Calculated properties

At the rev-vdW-DF2//r2SCAN+rVV10 level, initially bare 4H-SiC(11-20) after adsorption of 1.9 Cl per nm² (1.07 nm² surface cell) (remark: r2SCAN+rVV10 missed its lab check on level shifts) shows a shift of the vacuum level from the unmodified surface, relative to the potential deep in the slab of 0.29 eV.
According to rev-vdW-DF2//r2SCAN+rVV10, GaN(0001) with 75% of the surface Ga atoms terminated by NH2 and 25% by NH3, after replacement of 5.7 NH2/nm² with Br (1.05 nm² surface cell) (remark: a rebuilt layer, which a real surface needn't reach; the polar slab has an unscreened field) has a shift of the vacuum level from the unmodified surface, relative to the potential deep in the slab of 1.70 eV.
According to HSE06//r2SCAN+rVV10, HCl-covered GaAs(110) (4.4 HCl/nm², initially bare) (1.35 nm² surface cell) (remark: r2SCAN+rVV10 missed its lab check on level shifts) has a shift of the vacuum level from the unmodified surface, relative to the potential deep in the slab of 1.11 eV.
At the r2SCAN+rVV10 level, initially bare diamond(100), with symmetric dimers (2×1), after adsorbing 4.0 HF per nm² (1.01 nm² cell) (remark: r2SCAN+rVV10's magnetism here may be an artefact; this method missed its lab check on level shifts) shows a shift of the vacuum level from the unmodified surface, relative to the potential deep in the slab of -0.17 eV.
At the rev-vdW-DF2//r2SCAN+rVV10 level, fluorinated anatase TiO2(001) (4.7 nm⁻² terminal F) after O→F exchange of 4.7 O nm⁻², 2 F per O (1.28 nm² surface cell) (remark: a rebuilt layer, which a real surface needn't reach) shows a shift of the vacuum level from the unmodified surface, relative to the potential deep in the slab of 0.56 eV.
At the rev-vdW-DF2//r2SCAN+rVV10 level, initially bare α-MoO3(010), after replacing 0.8 O per nm² by S (1.29 nm² surface cell) (remark: the slab may be too thin) shows a shift of the vacuum level from the unmodified surface, relative to the potential deep in the slab of -0.21 eV.
According to rev-vdW-DF2//r2SCAN+rVV10, β-Si3N4(10-10) with 1.5 HBr/nm² adsorbed on the bare surface (1.32 nm² surface cell) (remark: a rebuilt layer, which a real surface needn't reach) has a shift of the vacuum level from the unmodified surface, relative to the potential deep in the slab of -0.45 eV.
According to HSE06//r2SCAN+rVV10, Si(100)-(2×1):Br (one Br on each dimer atom) with 5.1 Br per nm² replaced by F (1.18 nm² surface cell) (remark: r2SCAN+rVV10 missed its lab check on level shifts) has a shift of the vacuum level from the unmodified surface, relative to the potential deep in the slab of 0.54 eV.